DFT results

Q: What does hybrid DFT (HSE06) give for Rb3Pm2TmTe6 (C2/m, #12) (remark: 4f levels left out)?
A: The calculated band gap is 1.92 eV.